First-principles data

## Ga$_{2}$Al$_{5}$As$_{5}$Sb$_{2}$ (No. 160)
LDA results
electron band mass: 0.35 m0